{"formula": "cubic In₂O₃", "case": "point defect Ni_In, charge 0, spin 1/2, on the In site with 6 O at a mean 2.18 Å, about Ci symmetry, nucleus: In with 6 O at 2.12 to 2.24 Å, 3.79 Å from the atom with the most spin, mean of 2 alike", "xc": "HSE06", "remark": "the isotropic part lacks core polarization", "principal ¹¹⁵In hyperfine value (smallest in size) [MHz]": 24.4, "principal ¹¹⁵In hyperfine value (middle in size) [MHz]": 25.0, "principal ¹¹⁵In hyperfine value (largest in size) [MHz]": 25.4}